Simulation summary

According to PBEsol, In3As2Sb(11-20) surface (P3m1) (4.4 Å thick) has an ionization potential of 5.01 eV.
According to r²SCAN+rVV10, an ultrathin sheet of Bi2Sb2Se3Te3 (Cm) (layer count 1) (remark: doubtful) has an ionization potential of 5.76 eV.
At the LDA level, an ultrathin sheet of CdP2SnS6 (R-3) (3-layer-thick film) (remark: doubtful) shows an ionization potential of 5.72 eV.
According to PBEsol, Pb5S3SeTe(11-20) surface (R3m) (8.6 Å thick) has an ionization potential of 4.69 eV.
At the LAK level, a sheet of PbBr2 (Cmce) (1 layer) shows an ionization potential of 7.37 eV.
According to r²SCAN, NaBiO2(001) surface (P2_1/m) (6.5 Å thick) (remark: doubtful: the cells may differ in a second way, such as a distortion that only some of them made, so their differences needn't come from the stated change) has an ionization potential of 4.52 eV.
According to r²SCAN, a sheet of TiSe2 has an ionization potential of 6.51 eV.
At the r²SCAN+rVV10 level, In2GaSb3(010) surface (Imm2) (13.5 Å thick) shows an ionization potential of 4.65 eV.
At the HSE06@PBE level, an ultrathin sheet of Sb4SSe3Te2 (Cm) (layer count 1) (remark: doubtful) shows an ionization potential of 5.87 eV.
According to r²SCAN, an ultrathin sheet of SnPtTeSSe2 (remark: doubtful) has an ionization potential of 5.64 eV.
At the HSEsol level, a sheet of InGaS2 (P-3m1) (2 layers) shows an ionization potential of 6.79 eV.
At the r²SCAN+rVV10 level, a sheet of 3R-MoSe2 (R3m) (4 layers) (remark: doubtful) shows an ionization potential of 5.12 eV.
According to MS2, an ultrathin sheet of GeSe has an ionization potential of 4.62 eV.
According to LDA, an ultrathin sheet of ordered MoSe0.5S1.5 (Cm) (2-layer-thick film) (remark: doubtful) has an ionization potential of 5.04 eV.
At the PBEsol level, the (11-20) surface of LiScS2 (P-6m2) (8.7 Å film) shows an ionization potential of 5.12 eV.
According to PBE, ordered ZnS0.2Se0.8(11-20) surface (R3m) (8.0 Å thick) has an ionization potential of 5.79 eV.
At the r²SCAN level, an ultrathin sheet of Hf2TiS6 (C2/m) (2-layer-thick film) shows an ionization potential of 6.44 eV.
According to HSE06, ordered Sn0.5Si0.5O2(010) surface (P2_1/c) (4.6 Å thick) has an ionization potential of 9.17 eV.
At the HSE06@PBE level, ordered Ga0.5Al0.5N(11-20) surface (P3m1) (6.3 Å thick) shows an ionization potential of 6.74 eV.
At the PBE+D3(BJ) level, a sheet of HfZrS2Se2 (P2/m) (2 layers) shows an ionization potential of 5.76 eV.
According to PBE, a sheet of Bi2Sb4Se2Te7 (remark: doubtful) has an ionization potential of 5.21 eV.
At the HSE06@PBE level, CdZnSSe(11-20) surface (P3m1) (6.1 Å thick) shows an ionization potential of 6.58 eV.
According to HSE06@PBE, Li2PdO2(010) surface (Immm) (3.8 Å thick) has an ionization potential of 5.05 eV.
According to PBEsol, B2PSb(11-20) surface (P3m1) (3.5 Å thick) has an ionization potential of 5.17 eV.